With DFT-r2SCAN, we obtain for a Si dangling bond (backed by two O and one Ge) with P in place of the Si near the interface of SiO2 on Ge(001) (1.1 Å into the amorphous SiO2 from interface 2) (remark: one site in one model; shallow levels aren't counted) a stable charge state throughout the Ge band gap of 0.00 e.
Calculations on an O dangling bond (backed by one Ge) with added H near the interface of GeO2 on Ge(001) (model 2) (d_int = 4.3 Å (in a-GeO2, from interface #2)) with DFT-HSE06 (remark: one site in one model; shallow levels aren't counted; a lower structure may be missing; includes a wider rearrangement of the stack) yield a stable charge state throughout the Ge band gap of 0.00 e.